r2SCAN run on tetragonal iridium oxide [P42/mnm, tetragonal], interstitial beryllium (Be_i) diffusion finished: Bader charge of Be (at the transition state) = 1.75 e, magnetic moment of Be (at the transition state) = 0 μB, relaxation volume (at the transition state) = 7.4 Å³, shortest Be-O distance (at the transition state) = 1.54 Å
HSE06 run on regular C-C bond with an additional N near the polar 4H-SiC/SiO2 interface (model 4), 1.1 Å into the 4H-SiC from its (0001) silicon-face interface with SiO2 (interface 1) (remark: one site in one model; the passivant doesn't stay bonded at the defect; the defect moves or rebonds away from this site; includes a wider rearrangement of the stack; not checked against measurements) finished: binding energy (positive if bound) relative to a free N atom (charge 0 before and after) = 3.56 eV, binding energy (positive if bound) relative to a free N atom (Fermi level at mid-gap of 4H-SiC) = 3.56 eV
r2SCAN+rVV10 run on polar orthorhombic (Pca21) HfO2 with Al on 3.12% of the cation sites and V on 3.12% of the cation sites, stress-free, one quasi-random Hf30AlVO64 cell, lowest unconstrained path found for polarization reversal in 32 formula units (remark: not checked against measurements) finished: switching barrier = 40.8 meV per formula unit
RPBE//rev-vdW-DF2 run on RuF adsorbed on Ru/Si-terminated CsCl-type RuSi(110) precovered with 14.4 Ru per nm², 0.97 nm² cell (remark: the same calculation in rev-vdW-DF2 missed its lab check on clean surfaces; the surface itself rearranges; the program warned about an electronic state) finished: formation energy (against Ru(s), HF(g) and H2(g)) = -0.98 eV, change in adsorption energy from the clean surface (positive if weaker) = -1.83 eV
PW6B95-D3(BJ)//ωB97X-D3(BJ) (ωB97X-V for some structures) run on product complex for the gas-phase ligand-exchange reaction MoH2(O)Cl2 + AlH3 → MoH3(O)Cl + AlH2Cl, singlet state (remark: not checked against measurements) finished: enthalpy at 298 K relative to the separated reactants = -218.1 kJ/mol
r2SCAN run on cubic tantalum carbide [Fm-3m, cubic], interstitial cadmium (Cd_i) diffusion finished: Bader charge of Cd (at the transition state) = 0.39 e, magnetic moment of Cd (at the transition state) = 0 μB, relaxation volume (at the transition state) = 28.8 Å³, shortest Cd-C distance (at the transition state) = 1.97 Å, shortest Cd-Ta distance (at the transition state) = 2.32 Å
LAK on r2SCAN geometries run on amorphous InGaZnO_x (In/Ga/Zn molar ratio 1/1/2), O atom (bonded to 1 In, 1 Ga and 1 Zn at 1.85 to 2.08 Å), quenched structure 7, no defects (remark: such values missed their lab check; a learned potential made the glass) finished: quadrupole coupling C_Q of ¹⁷O = 3.60 MHz
HSE06 on r2SCAN+rVV10 geometries run on GaSe-type Ga2SeTe homobilayer with Se-terminated inner faces and Te-terminated outer faces in AbbA BaaB stacking, Ga pairs in the middle of each layer, stacking listed bottom to top, anions in uppercase (remark: not checked against measurements) finished: calculated band gap = 1.87 eV